{"formula": "Ag3BiO3", "sg": "I41", "xc": "r2SCAN", "silver 4d occupation number per atom": 9.8, "mean energy of the filled silver 4d states measured from the valence band edge [eV]": -3.20, "bismuth 6s occupation number per atom": 1.7, "mean energy of the filled bismuth 6s states measured from the valence band edge [eV]": -8.84, "bismuth 6p occupation number per atom": 1.5, "mean energy of the filled bismuth 6p states measured from the valence band edge [eV]": -3.99}
{"formula": "Ca3Ga3Si2", "sg": "Cmcm", "xc": "r2SCAN", "bare plasma frequency ω_pl [eV]": 2.85, "rms Fermi velocity ⟨v_F²⟩^(1/2) [×10⁵ m/s]": 4.67, "ρ_0λ product [×10⁻¹⁶ Ω m²]": 31.7, "smallest principal plasma frequency [eV]": 1.52, "maximum Drude plasma frequency [eV]": 4.00, "best-axis ρλ [×10⁻¹⁶ Ω m²]": 17.5}